Calculated properties

Task: estimate the r2SCAN with HSE06 band edges result for crystalline Ti3WN4 on amorphous HfO2 with 7 O/nm² between them (remark: a learned potential made the glass; doubtful).
Answer: EF − Ev at the interface 2.436 eV

Q: What does DFT-r2SCAN give for Ni₃Si on top of CdTe (001)?
A: The interface energy E_int is 1.23 J/m².

Task: estimate the DFT-r2SCAN result for substitutional Sc on the Mo site at the MoSi₂(110)/Si(001) interface (2D concentration of 1.12×10¹⁴ atoms per cm²) (remark: another sort of site lies lower; a nearly equal site gives another shift; an idealized interface; this method failed its lab check).
Answer: energy of the interstitial configuration in the interior of silicon, measured from the primary interface site 2.12 eV, relative energy when substituting for Si in the first MoSi₂ atomic layer (main interface site = 0) -1.37 eV, relative energy (Mo site in the 2nd atomic layer of MoSi₂ vs. main interface site) 0.00 eV and relative energy (Mo site in bulk-like MoSi₂ vs. main interface site) 1.05 eV

Task: estimate the r2SCAN+rVV10 result for TmAu (110) (Pm3̄m) on a Ta₅Si₃ (110) (I4/mcm) substrate.
Answer: interfacial work of separation 3.21 J/m², smallest cross-interface atomic separation 2.87 Å and work function difference (film minus the substrate) -0.57 eV

Task: estimate the DFT-r2SCAN result for SiO₂/Si(001) abrupt interface with B substituted for Si (2D concentration of 1.69×10¹⁴ atoms per cm²) (remark: energies inside the insulator are largely the cost of charging the slab; an idealized interface; this method failed its lab check).
Answer: interstitial energy in the SiO₂ interior with respect to the main interface site 2.59 eV and relative energy (O site in bulk-like SiO₂ vs. main interface site) 2.52 eV

Q: What does r2SCAN+rVV10 give for CdSnAs₂ (101) (I4̄2d) with an AgInSe₂ (101) (I4̄2d) overlayer, fit 2 (remark: this method missed its lab check)?
A: The hole barrier from the film into the substrate is -0.70 eV and the electron barrier from the substrate into the film is -0.36 eV.

Task: estimate the r2SCAN+rVV10 result for TiSi (110) (Pnma) on a Si (100) (Fd3̄m) substrate (remark: this method failed a lab check: work of separation).
Answer: interfacial work of separation 2.07 J/m²

Task: estimate the r2SCAN+rVV10 result for Ta (110) (Im3̄m) on a C (110) (Fd3̄m) substrate.
Answer: smallest cross-interface atomic separation 2.06 Å

Task: estimate the r2SCAN+rVV10 with HSE06 band edges result for MnPS₃ (001) (C2/m) with a Rb₂PtCl₆ (111) (Fm3̄m) overlayer.
Answer: hole barrier from the film into the substrate -0.73 eV and electron barrier from the substrate into the film -0.70 eV

Task: estimate the r2SCAN+rVV10 with HSE06 band edges result for Cmcm Pd3Te2(110) on P-3m1 La2O3(0001) (remark: this method failed a lab check: a barrier's change between two metals on one substrate).
Answer: Ec − EF at the interface 2.93 eV and EF − Ev at the interface 2.35 eV

Q: What does r2SCAN+rVV10 give for ZnGa₂Se₄ (100) (I4̄) on a ZnGeN₂ (010) (Pna2₁) substrate?
A: The interfacial work of separation is 0.45 J/m², the smallest cross-interface atomic separation is 2.52 Å and the interfacial dipole energy is -0.76 eV.

Q: What does HSE06 with spin–orbit coupling give for the Ga₀.₀₆₂₅Al₀.₉₃₇₅P/Ga₀.₀₆₂₅Al₀.₉₃₇₅As interface, (001) orientation, at the in-plane lattice constant of In₀.₃₁₂₅Al₀.₆₈₇₅P?
A: The electron barrier from the first layer into the second layer is 0.346 eV, the hole barrier from the first layer into the second layer is -0.450 eV, the calculated band gap Eg of the first layer is 1.984 eV and the calculated band gap Eg of the second layer is 1.880 eV.